DFT results

When the etch step CF4(g) → CF2 (on 1 Al) + 2 F (each on 1 Al) (CF4 breaking its C-F bond) on bare Al(111) (1.10 nm² cell) is calculated with rev-vdW-DF2//r2SCAN+rVV10 (remark: not checked against measurements), the adsorption energy before reaction (negative if bound) is -0.13 eV and the reaction energy (from the separated reactants to the product) is -1.94 eV. When dissolved Ga in Ta2C in P-3m1 (rich limits set by the pure elements or spontaneous vacancies, ignoring other compounds) is calculated with PBEsol on r2SCAN geometries (remark: the same calculation in r2SCAN missed its lab check), the equilibrium activation energy of diffusion by Ta vacancies, from its most stable site (Ta-rich) is 8.53 eV and the equilibrium activation energy of diffusion by Ta vacancies, from its most stable site (C-rich) is 7.53 eV.